formula; symmetry; system; method; remark; result
GaInN2; R3m; (0001) plane strained biaxially by -3.6%, remaining dimensions unchanged; DFT (PBE); doubtful: the gap is so narrow that the bands may be inverted; harmonic mean of the directional hole effective masses 0.112 m_0
Al2GaInO6; R3; [11-20] axis strained by +3%, remaining dimensions unchanged; DFT (PBEsol); doubtful; harmonic mean of the directional hole effective masses 1.661 m_0
cubic Li3Bi; Fm-3m; -1.5% uniaxial strain along [111]; PBE+D3(BJ); -; "harmonic mean of the directional hole effective masses 0.181 m_0; total energy per atom referenced to zero strain 1.309 meV atom⁻¹; longitudinal stress in uniaxial tension (+) or compression (−) -1.557 GPa"
InGa3Se3S; P3m1; at 4.5 GPa; rev-vdW-DF2; -; harmonic mean of the directional hole effective masses 0.166 m_0
TiSi2O6; C2; -1% biaxial strain in the (100) plane; DFT (PBE); doubtful; harmonic mean of the directional hole effective masses 3.040 m_0
hexagonal lanthanum(III) oxide; P-3m1; -2% isotropic strain within the (0001) plane; PBE+D3(BJ); doubtful; harmonic mean of the directional hole effective masses 1.357 m_0
AlSc2N3; C2/m; -; DFT-LDA; doubtful: the gap is so narrow that the bands may be inverted; harmonic mean of the directional hole effective masses 0.402 m_0
YTaO4 (yttrium orthotantalate); P-4m2; -; DFT (PBEsol); -; harmonic mean of the directional hole effective masses 1.349 m_0
Ti2SnSrO6; P4/mmm; pressurized to 8 GPa; DFT (PBEsol); doubtful; harmonic mean of the directional hole effective masses 0.985 m_0
AlInPAs; R3m; -; DFT (PBEsol); -; harmonic mean of the directional hole effective masses 0.153 m_0
ZrHfSr2O6; I4/m; -; revTPSS; doubtful; harmonic mean of the directional hole effective masses 2.463 m_0
α-dimagnesium silicate; -; ε_[100] = +1.6%, uniaxial; r2SCAN meta-GGA; -; "harmonic mean of the directional hole effective masses 2.221 m_0; total energy per atom referenced to zero strain 1.293 meV atom⁻¹; longitudinal stress in uniaxial tension (+) or compression (−) 2.793 GPa"
GaInCu2O4; P2/m; ε_[100] = -1%, uniaxial; r2SCAN meta-GGA; doubtful; harmonic mean of the directional hole effective masses 1.061 m_0
CdPb5Te6; C2/m; ε_[100] = +2%, uniaxial; DFT (PBEsol); doubtful: the gap is so narrow that the bands may be inverted; harmonic mean of the directional hole effective masses 0.358 m_0
MgZn3O4; Pm; +3% shear strain between [100] and [001]; DFT-LDA; -; "harmonic mean of the directional hole effective masses 0.609 m_0; total energy per atom referenced to zero strain 1.253 meV atom⁻¹; τ_shear 1.164 GPa"
K4Ag2AsBi; Amm2; -; DFT (PBEsol); -; "harmonic mean of the directional hole effective masses 1.500 m_0; Hill-averaged shear modulus G_H 9.59 GPa; Young's modulus (Voigt–Reuss–Hill average) 24.74 GPa; Poisson's ratio ν_H in the Hill approximation 0.290; aggregate compressional wave velocity V_P 2.755 km/s"